First-principles data

Formula  Space group  Case  Theory  Remark  Result
Ta3N5  #63  rhodium substitutional on tantalum, on the 8f site with 6 N neighbours at a mean 2.09 Å  r²SCAN  this charge state isn't settled  Bader charge of the Rh atom (defect charge -2) 1.09 e
hawleyite (CdS)  -  rhodium substitutional on cadmium  r²SCAN  -  Bader charge of the Rh atom (defect charge +2) 0.66 e; Bader charge of the Rh atom (defect charge +1) 0.65 e; Bader charge of the Rh atom (defect charge 0) 0.63 e